Computed values

With PBEsol, we obtain for ScCrO3 (Pnma) (remark: not the ground state) a volume of 10 Å³/atom.

Calculations on Pt8Zr (I4/mmm, no. 139) with PBEsol yield a volume of 15 Å³/atom.

With r²SCAN+SOC, we obtain for Cs2TaCl4I2 (I4/mmm) a volume of 36 Å³/atom.

With r²SCAN+rVV10, we obtain for ordered MoS0.5TeSe0.5 (Pm, no. 6) a volume of 23 Å³/atom.